Calculated properties

Ca3MgSn2 (space group No. 72) by r²SCAN → energy separation between the two highest valence bands 0.06 eV
SrGd2Al2O7 (space group No. 139) by r²SCAN → abs(C_Q) for Gd 631 MHz, highest-frequency Gd NQR line 315 MHz, main component V_zz of the EFG tensor at Al 1.56 ×10²¹ V/m², Al quadrupolar asymmetry parameter η_Q 0.00, abs(C_Q) for Al 5.54 MHz, highest-frequency Al NQR line 1.66 MHz
ScIrGa2 (space group No. 63) by r²SCAN → G-modulus 38.4 GPa, E-modulus 105 GPa, Poisson's ratio (μ) 0.37, theoretical density 9.35 g/cc, hydrostatic bulk modulus 125 GPa, universal anisotropy index A^U 3.0
La4Ge2Te (space group No. 122) by r²SCAN → hydrostatic bulk modulus 46.6 GPa
Sc3ZrS4 (space group No. 13) by r²SCAN → reflectivity for light of wavelength 450 nm 56 %, reflectivity for light of wavelength 550 nm 73 %, reflectivity for light of wavelength 633 nm 79 %, reflectivity for light of wavelength 650 nm 80 %
Sc4CoAs (space group No. 62) by r²SCAN → main component V_zz of the EFG tensor at Co -3.97 ×10²¹ V/m², Co quadrupolar asymmetry parameter η_Q 0.56, abs(C_Q) for Co 40.3 MHz, highest-frequency Co NQR line 8.35 MHz, main component V_zz of the EFG tensor at As 2.16 ×10²¹ V/m², As quadrupolar asymmetry parameter η_Q 0.80
Mg2Au2Sb (space group No. 127) by r²SCAN → absorptive part of the interband relative permittivity at 0.5 eV 86, absorptive part of the interband relative permittivity at 0.75 eV 67, absorptive part of the interband relative permittivity at 1 eV 35, absorptive part of the interband relative permittivity at 1.25 eV 24, absorptive part of the interband relative permittivity at 1.5 eV 17, absorptive part of the interband relative permittivity at 2 eV 28
Ca3Ni2Sn3 (space group No. 12) by r²SCAN (remark: metallic, and in good metals electrons carry most of the heat) → Pugh's ratio B/G 2.01, longitudinal wave velocity 3.99 km/s, sound velocity v_T (shear mode) 2.18 km/s, average elastic wave velocity v_m 2.43 km/s, Debye temperature 253 K, glass limit of κ_lat 0.57 W/mK